Simulation summary

| Crystal | Symmetry | Theory | Remark | Energy of formation [eV/atom] |
|---|---|---|---|---|
| trigonal Hf2VS6 | #162 | r2SCAN+rVV10 | - | -1.57 |
| Zr3MnIn6 | Pm | HSE06 hybrid DFT | - | -0.29 |
| monoclinic Ta6C5 | #12 | PET-MAD-S 1.6 (machine-learned potential) | - | -0.75 |
| tetragonal Al2NiIr2Ru3 | #123 | SevenNet-0 (machine-learned potential) | - | -0.28 |
| AlGa3TeS2Se | Cm | r2SCAN+D3(BJ) | doubtful: it includes the strain energy of another functional's geometry | -0.69 |
| tetragonal Al4GaY5 | #123 | MACE-MPA-0 (machine-learned potential) | - | -0.46 |
| rhombohedral Au6SrSi | #166 | vdW-DF | doubtful: it includes the strain energy of another functional's geometry | -0.22 |
| orthorhombic MoTiV2S8 | #25 | r2SCAN meta-GGA | doubtful: it includes the strain energy of another functional's geometry | -1.08 |
| cubic ZnAuPdSc | #216 | PET-OMAD-S (machine-learned potential) | - | -0.70 |
| K2Al2Se3S | P1 | r2SCAN meta-GGA | - | -1.37 |
| tetragonal Ag4K3CsF12 | #89 | LAK | doubtful: it includes the strain energy of another functional's geometry | -2.20 |
| Zn5NiSe8 | F-43m | WC | doubtful: it includes the strain energy of another functional's geometry | -0.23 |
| monoclinic VMoS4 | #8 | SCAN+rVV10 | - | -1.02 |
| monoclinic CuScSeS | #8 | DFT-LDA | doubtful: it includes the strain energy of another functional's geometry | -1.25 |
| K2LiBP2 | C2/m | MACE-MPA-0 (machine-learned potential) | - | -0.46 |
| tetragonal PdTi5Sb2 | #140 | r2SCAN meta-GGA | - | -0.54 |
| monoclinic CdSn5TeSe5 | #8 | PET-MAD-S 1.6 (machine-learned potential) | - | -0.42 |
| rhombohedral CuRb2Cs3Sb2 | #166 | WC | doubtful: it includes the strain energy of another functional's geometry | -0.36 |
| monoclinic GaAl2S3 | #12 | r2SCAN+D3(BJ) | - | -0.95 |
| Ga4Si2SeS | I-4 | PET-OMat-S (machine-learned potential) | - | -0.26 |
| tetragonal W5V3 | #123 | r2SCAN+SOC | doubtful: it includes the strain energy of another functional's geometry | -0.08 |
| monoclinic PbSn3Pd8Y2Mg2 | #8 | SevenNet-0 (machine-learned potential) | - | -0.71 |
| orthorhombic CdCu2SiO4 | #31 | SevenNet-0 (machine-learned potential) | - | -1.36 |
| Ti3S | Cmcm | WC | doubtful: it includes the strain energy of another functional's geometry | -0.96 |
| orthorhombic Cu2Y2O2SeS | #74 | r2SCAN meta-GGA | - | -2.23 |
| monoclinic PdFeSb4 | #14 | HSE06 hybrid DFT | doubtful: it includes the strain energy of another functional's geometry | 0.02 |
| LaLuO3 | P3m1 | r2SCAN meta-GGA | - | -3.74 |
| tetragonal silver aluminate (AgAlO2) | #122 | DFT-LDA | doubtful: it includes the strain energy of another functional's geometry | -2.06 |
| ZnBi2O6 | P-31m | HSE06 hybrid DFT | - | -0.76 |
| hexagonal CuLuSi | #194 | r2SCAN meta-GGA | - | -0.70 |
| monoclinic Ru2Ni2W | #12 | RPA@r2SCAN | - | 0.06 |
| tetragonal CoW2 | #140 | r2SCAN meta-GGA | - | 0.11 |